| compound | space group | system | method | result | lab value |
|---|---|---|---|---|---|
| AlW2C2 | Immm, No. 71 | - | r2SCAN | softest optical mode frequency at q = 0 (negative if unstable) 113.1 cm^-1 | - |
| In6N2P3As | P3m1, No. 156 | - | r2SCAN | softest optical mode frequency at q = 0 (negative if unstable) 31.34 cm^-1 | - |
| ZrTiMoPd | F-43m, No. 216 | - | PET-MAD-S 1.6 (machine-learned potential) | softest optical mode frequency at q = 0 (negative if unstable) 164.4 cm^-1 | - |
| YGe2NbO8 | I-4, No. 82 | - | PBEsol | softest optical mode frequency at q = 0 (negative if unstable) 132.1 cm^-1; mean electronic dielectric constant ε∞ 5.311; direction-averaged lattice contribution to the thermal conductivity at 300 K 5.412 W/m·K; lattice thermal conductivity perpendicular to the c axis at 300 K 6.219 W/m·K; c-axis lattice thermal conductivity at 300 K 3.797 W/m·K; mean phonon thermal conductivity κph at 300 K, excluding phonon-isotope scattering 5.437 W/m·K | - |
| SrGaAlS4 | P4/nbm | - | r2SCAN | softest optical mode frequency at q = 0 (negative if unstable) 58.71 cm^-1; mean electronic dielectric constant ε∞ 4.522; direction-averaged n(0) 2.127; Δn (ne − no) 0.174 | - |
| MAX-phase niobium gallium carbide | - | +0.8% (10-10) biaxial strain | CHGNet 0.3.0 (machine-learned potential) | softest optical mode frequency at q = 0 (negative if unstable) 21.58 cm^-1 | - |
| Ti2RuZn | P4/mmm, No. 123 | uniaxial strain ∥ [001]: +2%, transverse dimensions constant | r2SCAN | softest optical mode frequency at q = 0 (negative if unstable) 149.9 cm^-1 | - |
| Ti8Fe2ZnCd | I4/mmm, No. 139 | - | PBEsol | softest optical mode frequency at q = 0 (negative if unstable) 105.6 cm^-1 | - |
| La4Pd2Zn2BC | I4/mmm, No. 139 | - | r2SCAN | softest optical mode frequency at q = 0 (negative if unstable) 10.71 cm^-1 | - |
| InGa3PSb3 | P3m1 | -3% uniaxial strain along [1-100], other dimensions held | PBEsol | softest optical mode frequency at q = 0 (negative if unstable) 26.92 cm^-1 | - |
| CaMgZn2Cd | I-4m2 | - | r2SCAN | softest optical mode frequency at q = 0 (negative if unstable) 94.96 cm^-1 | - |
| Sc4AsSe3 | Cmmm | +3% biaxial strain in the (001) plane, other dimensions held | r2SCAN | softest optical mode frequency at q = 0 (negative if unstable) 87.69 cm^-1 | - |
| Na2CdSiS2Se2 | Fmm2, No. 42 | - | PET-OMAD-S (machine-learned potential) | softest optical mode frequency at q = 0 (negative if unstable) 44.37 cm^-1 | - |
| HfSn4S6Se4 | P3m1, No. 156 | +1.5% (0001) biaxial strain | PET-OMat-S+D3(BJ) (machine-learned potential) | softest optical mode frequency at q = 0 (negative if unstable) 14.93 cm^-1 | - |
| Cu4S3O | I-42m, No. 121 | under 5 GPa pressure | HSE06 | softest optical mode frequency at q = 0 (negative if unstable) 99.46 cm^-1 | - |
| HfV2WN4 | Pmm2, No. 25 | - | PBEsol | softest optical mode frequency at q = 0 (negative if unstable) 151.8 cm^-1 | - |
| MnIrCoGe | F-43m | at 12 GPa | r2SCAN | softest optical mode frequency at q = 0 (negative if unstable) 202.1 cm^-1 | - |
| KNO2 (potassium nitrite) | C2, No. 5 | - | PBEsol | softest optical mode frequency at q = 0 (negative if unstable) 70.06 cm^-1; mean electronic dielectric constant ε∞ 2.157; direction-averaged n(0) 1.469 | KNO2 (R-3m): refractive index = 1.4 (at 589 nm, along c) |
| KRhSe2 | P-3m1 | - | PBEsol | softest optical mode frequency at q = 0 (negative if unstable) 96.40 cm^-1 | - |
| Ba2SrAs2 | P-3m1, No. 164 | +1.5% (0001) biaxial strain | r2SCAN | softest optical mode frequency at q = 0 (negative if unstable) 70.94 cm^-1 | - |
| Li2Ga | Cmcm, No. 63 | uniaxial strain ∥ [010]: +2%, transverse dimensions constant | PBEsol | softest optical mode frequency at q = 0 (negative if unstable) 74.25 cm^-1 | - |
| ScGaO3 | P6_3/mmc, No. 194 | - | r2SCAN | softest optical mode frequency at q = 0 (negative if unstable) 114.7 cm^-1 | - |
| ZrSi2 | Cmcm | at 9 GPa | PET-OMat-S (machine-learned potential) | softest optical mode frequency at q = 0 (negative if unstable) 167.8 cm^-1 | - |
| Sr2ThAg2S5 | C2/m | - | HISS+SOC | softest optical mode frequency at q = 0 (negative if unstable) 10.27 cm^-1 | - |